compound & symmetry & system & theory & electron effective mass [electron masses] \\
\hline
NaLiS2 & P3m1 & +1% biaxial strain in the (0001) plane & PBEsol+D3 & 0.57 \\